Simulation summary

* bare Rh(111) surface, surface Rh atom (bonded to 9 Rh, and to Ta of the adsorbate; 0.1 Å above the adsorbate-free surface's top heavy atom) beside the adsorbed product of the step TaCl5 → TaCl4* + Cl*, adsorbed at an areal density of 1.01/nm²: RPBE ΔSCF on r2SCAN+rVV10 geometries (remark: its lab check passed, but had no case like this; the product may have lower forms) E_B(Rh 3d5/2) (E_F = 0, calibrated to one experimental line) 307.33 eV, XPS chemical shift of Rh 3d5/2 from the substrate component 0.11 eV